| compound | case | functional | energy relative to the unstrained cell [meV/atom] | uniaxial stress, positive in tension [GPa] |
|---|---|---|---|---|
| wurtzite BN | +1.5% [0001] uniaxial strain, lateral dimensions fixed | non-SCC DFTB (tight binding) | 2.918 | 9.451 |